DFT results

Calculations on Pt on C's site in W2C (P-31m) (the lowest of the inequivalent sites) with r²SCAN yield a Bader charge on Pt of -1.25 e, a magnetic moment on the Pt atom of 0 μ_B, a V_rel of 15.0 Å³ and a closest Pt-W contact of 2.38 Å.
With r²SCAN, we obtain for an added Pt atom in ZrC (Fm-3m) (having taken the site of one C, which it pushed off) a Bader charge on Pt of -1.26 e, a magnetic moment on the Pt atom of 0 μ_B, a V_rel of 23.6 Å³, a closest Pt-C contact of 2.19 Å and a closest Pt-Zr contact of 2.57 Å.
Calculations on Ta-site Pt in amorphous Ta50C25N25 (mean over sites) with r²SCAN (remark: a learned potential made the glass) yield a Bader charge on the Pt atom of -0.53 e, a Bader region volume of the Pt atom of 19.3 Å³, a magnetic moment on Pt of 0 μ_B and a NN distance around Pt of 2.11 Å.